Calculated properties

Within r2SCAN meta-GGA, an In atom (bonded to 4 O and 1 H; to 6 O without the defect; 1.91 Å from the defect) at an O vacancy holding one H (charge -1; as H on metal; the missing O was bonded to 1 In, 1 Ga and 1 Zn; nearest metals Ga at 1.4 Å, In at 1.7 Å, Zn at 2.2 Å, Zn at 3.3 Å and In at 3.5 Å) in glassy InGaZnO₄ (remark: not checked against measurements; a learned potential made the glass; metals trap two of the electrons, and in HSE06 such forms are almost never as stable as charge +1; without the cell's charged background, about 0.2 eV higher per unit of positive charge; with the core hole its sign may differ) is found to have an In 1s binding energy shift in the initial-state approximation, relative to the In mean in the pristine film of -0.03 eV and an In 1s binding energy shift in the initial-state approximation, relative to the same atom without the defect of 0.32 eV.
An In atom (bonded to 5 O; 2.97 Å from the defect) at an O vacancy holding two H (charge 0; as two H on metals; the missing O was bonded to 2 Ga and 1 Zn; nearest metals Ga at 1.9 Å, Zn at 1.9 Å, Ga at 2.2 Å, Ga at 2.8 Å and In at 3.6 Å) in amorphous 2:1:1 indium-gallium-zinc oxide was studied in r2SCAN meta-GGA (remark: not checked against measurements; a learned potential made the glass; includes a lasting rearrangement of the glass; with the core hole its sign may differ), where its In 1s binding energy shift in the initial-state approximation, relative to the In mean in the pristine film equals -0.10 eV and its In 1s binding energy shift in the initial-state approximation, relative to the same atom without the defect equals 0.19 eV.
An In atom (bonded to 6 O; 2.90 Å from the defect) at interstitial H (charge +1; as a hydroxyl; nearest metals Ga at 2.5 Å, Zn at 2.6 Å, In at 2.7 Å, In at 2.9 Å and In at 3.1 Å) in amorphous 3:1:1 indium-gallium-zinc oxide was studied in r2SCAN meta-GGA (remark: not checked against measurements; a learned potential made the glass; without the cell's charged background, about 0.2 eV higher per unit of positive charge; with the core hole its sign may differ), where its In 1s binding energy shift in the initial-state approximation, relative to the In mean in the pristine film equals 0.31 eV and its In 1s binding energy shift in the initial-state approximation, relative to the same atom without the defect equals 0.07 eV.
Within r2SCAN meta-GGA, an In atom (neighbours O at 2.00, 2.05, 2.07 and 2.11 Å; nearest metal In at 3.16 Å; 2.55 Å from the defect) at interstitial H (charge +1; as a hydroxyl; nearest metals In at 2.6 Å, In at 2.7 Å, Ga at 2.8 Å, In at 2.8 Å and Ga at 2.9 Å) in amorphous indium-gallium oxide (1:1 In:Ga) (remark: not checked against measurements; a learned potential made the glass; without the cell's charged background, about 0.2 eV higher per unit of positive charge; with the core hole its sign may differ) is found to have an In 1s binding energy shift in the initial-state approximation, relative to the In mean in the pristine film of 0.08 eV and an In 1s binding energy shift in the initial-state approximation, relative to the same atom without the defect of 0.57 eV.
Within r2SCAN meta-GGA, an In atom (neighbours O at 2.08, 2.11, 2.14, 2.14 and 2.20 Å; nearest metal In at 3.15 Å; 2.43 Å from the defect) at an O vacancy (charge +2; the missing O was bonded to 4 In; nearest metals In at 2.3 Å, In at 2.4 Å, In at 2.4 Å, In at 2.8 Å and In at 3.4 Å) in amorphous 10:1:1 indium-gallium-zinc oxide (remark: not checked against measurements; a learned potential made the glass; without the cell's charged background, about 0.2 eV higher per unit of positive charge; with the core hole its sign may differ) is found to have an In 1s binding energy shift in the initial-state approximation, relative to the In mean in the pristine film of 0.29 eV and an In 1s binding energy shift in the initial-state approximation, relative to the same atom without the defect of 0.43 eV.
Within r2SCAN meta-GGA, an In atom (bonded to 5 O; 3.61 Å from the defect) at an O vacancy (charge 0; the missing O was bonded to 3 In; nearest metals In at 1.5 Å, In at 2.0 Å, In at 2.3 Å, In at 3.4 Å and In at 3.6 Å) in glassy In₂O₃ (remark: not checked against measurements; a learned potential made the glass; it may ionize in a larger cell; with the core hole its sign may differ) is found to have an In 1s binding energy shift in the initial-state approximation, relative to the In mean in the pristine film of 0.07 eV and an In 1s binding energy shift in the initial-state approximation, relative to the same atom without the defect of 0.00 eV.